Calculated properties

- CdS (cadmium sulfide) (P63mc, #186), wurtzite structure, in tension along [0001], other stresses relaxed: DFT (PBEsol) true stress in tension at 15% strain 10.4 GPa, true stress in tension at 16.2% strain 10.9 GPa, true stress in tension at 17.5% strain 11.0 GPa, true stress in tension at 18.8% strain 10.7 GPa, true stress in tension at 20% strain 9.61 GPa
- Ta (tantalum) (Im-3m, #229), in tension along [110], other stresses relaxed: RPBE (remark: past the first instability in r2SCAN) true stress in tension at 7.5% strain 10.5 GPa
- Co (cobalt) (P63/mmc, #194), under a constant hydrostatic pressure of 8 GPa, in tension along [0001], other stresses relaxed, stress and strain counted from the hydrostatic state: DFT (r2SCAN) true stress in tension at 1% strain 3.90 GPa, true stress in tension at 2.5% strain 9.23 GPa, true stress in tension at 5% strain 17.3 GPa, true stress in tension at 7.5% strain 24.0 GPa, true stress in tension at 10% strain 29.3 GPa
- BeTe (beryllium telluride) (F-43m, #216), in tension along [110], other stresses relaxed: DFT (r2SCAN) true stress in tension at 1% strain 1.04 GPa, true stress in tension at 2.5% strain 2.48 GPa, true stress in tension at 5% strain 4.59 GPa, true stress in tension at 7.5% strain 6.38 GPa, true stress in tension at 10% strain 7.87 GPa, true stress in tension at 12.5% strain 9.09 GPa
- MgAl2O4 (magnesium aluminate) (Fd-3m, #227), spinel structure, in tension along [111], other stresses relaxed: DFT (PBEsol) true stress in tension at 15% strain 41.8 GPa, true stress in tension at 17.5% strain 43.2 GPa, true stress in tension at 20% strain 43.0 GPa, true stress in tension at 22.5% strain 41.8 GPa